Within rev-vdW-DF2 on r²SCAN+rVV10 geometries, one triplet O2 molecule in amorphous GeO2 network (remark: not checked against measurements; a learned potential made the glass; the search can miss sites where the gas takes an electron or reacts; in some cells the barrier is only a lower bound for its path) is found to have a 5-cell median of the bottleneck energy on the easiest permeation path through the glass, relative to the permeant in vacuum of 0.56 eV and a median diffusion barrier over 5 cells (highest point on the lowest-barrier path through the glass, relative to the lowest-energy site) of 0.80 eV.